crystal, space group, functional, result
ZnHfN2, R-3m, r2SCAN meta-GGA, electron mass (in the ab plane) 0.61 m_e; electron mass (along c) 0.58 m_e
Ti12MoSn3, Pmmm, r2SCAN meta-GGA, formation energy -0.25 eV/atom
AuRh2Se4, "Fd-3m, no. 227", r2SCAN meta-GGA, absorption of a small sphere in water (400 to 700 nm) 14 μm²/μm³; absorption of a small sphere in water (700 to 1350 nm) 4.2 μm²/μm³
La5AlSi2, "I4/mcm, no. 140", r2SCAN meta-GGA, magnetisation 0.006 T; spin polarisation at Fermi level 29 %
Zr5CP3, "P6_3/mcm, no. 193", r2SCAN meta-GGA, bulk modulus 160 GPa
ordered RhIn0.8Ga0.2, "P4/mmm, no. 123", r2SCAN meta-GGA, mean Bader charge (Rh) -0.68 e; mean Bader charge (In) 0.69 e; mean Bader charge (Ga) 0.65 e
PtCu2Au2, "Cmmm, no. 65", r2SCAN meta-GGA, states at Fermi level with spin-orbit coupling 0.35 per eV per atom
Na2NpGeO6, "P4_2/m, no. 84", r2SCAN meta-GGA, "sizes of spin moments (with spin-orbit coupling, Np) 0.77 μB; net spin moment (with spin-orbit coupling) 0.93 μB per formula unit"
SrLa2SbN, "P4/mmm, no. 123", r2SCAN+rVV10, plasma frequency 4.37 eV; rms Fermi velocity 5.55 ×10⁵ m/s; resistivity times mean free path 14.7 ×10⁻¹⁶ Ω m²; lowest plasma frequency 4.34 eV; highest plasma frequency 4.38 eV; resistivity times mean free path along best axis 14.5 ×10⁻¹⁶ Ω m²
NbW, "Fd-3m, no. 227", r2SCAN meta-GGA, unscreened plasma energy of free electrons 7.97 eV; lowest plasmon 10.72 eV; plasmonic quality −ε1/ε2 at 633 nm 0.11; sunlight absorbed by an opaque piece 34 %; daylight through a 10 nm film 19 %; mean interband ε2 from 800 to 2500 nm 27
NiTa2Te2O10, "P-1, no. 2", r2SCAN+U, elastic constant (C44) 63.2 GPa; elastic constant (C55) 49.8 GPa; elastic constant (C66) 64.6 GPa; elastic constant (C14) 8.8 GPa; elastic constant (C15) -0.7 GPa; elastic constant (C16) -11.3 GPa
Ca2Pt7InP3, "I-4m2, no. 119", r2SCAN meta-GGA, width of hyperbolic range 0.00 eV; mean interband ε2 from 800 to 2500 nm 34